Crystal & Space group & Case & Method & Remark & Result & expt. \\
\hline
WTa2VC3 & R3m & - & GGA-PBEsol & - & C33 498.5 GPa; C44 101.5 GPa; Poisson's ratio (Voigt–Reuss–Hill average) 0.301; polycrystalline P-wave velocity 6.063 km/s; isotropic aggregate V$_S$ 3.236 km/s; Debye temperature from elastic wave velocities 480.8 K & - \\
cubic monostrontium ruthenate & Pm-3m & - & GGA-PBEsol & - & DOS near E$_F$ (about ±0.4 eV) 0.621 states/eV per atom; spin polarization P close to the Fermi level 2.80 %; largest local magnetic moment (spin contribution) 0.822 Bohr magnetons & SrRuO3 (perovskite, Pnma): ordered moment 1.4 μB (for Ru, neutron diffraction) \\
Ag$_8$Al & I4/mmm & -3% (110) biaxial strain & GGA-PBEsol & without LO-TO splitting & top zone-centre optical mode 220 cm^-1 & - \\
VNbMoP$_3$ & R3 & under biaxial strain of +1.6% in the (0001) plane, other dimensions fixed & r2SCAN+D3(BJ)-ATM & - & calculated band gap 0.00 eV & - \\